Calculated properties

A rhodium atom occupying a zinc lattice site in zinc oxide (ZnO) was studied in r2SCAN meta-GGA (remark: this charge state isn't settled), where its Bader charge of the Rh atom (defect charge +1) equals 1.24 e.

The added Rh atom (originally bonded to 3 Rh) on Rh(111) with a single adatom (1.55 nm² surface cell) was studied in r2SCAN+rVV10 (remark: r2SCAN+rVV10's magnetism here may be an artefact), where its Bader charge of the Rh atom equals 0.04 e and its length of the Rh atom's shortest bond to the surface equals 2.48 Å.